When LuCo₂Ge₂ (I4/mmm) is calculated with r²SCAN, the Im ε_inter at ħω = 3 eV is 12 and the Im ε_inter at ħω = 5 eV is 8.2.